Calculated properties

Compound & Symmetry & Functional & Effective mass of electrons [m0] \\
\hline
hexagonal KBrF$_2$ & P6$_3$/mmc & DFT (LDA) & 0.95 \\
rhombohedral Ca$_2$CdSeO$_6$ & R$\bar{3}$ & r2SCAN+D3(BJ) & 0.48 \\
rhombohedral HgCd$_5$S$_4$Te$_2$ & R3 & v2-sregTM & 0.09 \\
monoclinic BaTiTa$_2$O$_8$ & C2/m & DFT-PBEsol & 1.51 \\